{"compound": "Ba4CrNb3O12", "space_group": "Im-3m, #229", "method": "r2SCAN+U", "mean Bader charge (Ba) [e]": 1.57, "mean Bader charge (Cr) [e]": 1.86, "mean Bader charge (Nb) [e]": 2.59, "mean Bader charge (O) [e]": -1.33}
{"compound": "Ba4Cu", "space_group": "Pm-3m, #221", "method": "r2SCAN", "mean Bader charge (Ba) [e]": 0.40, "mean Bader charge (Cu) [e]": -1.59}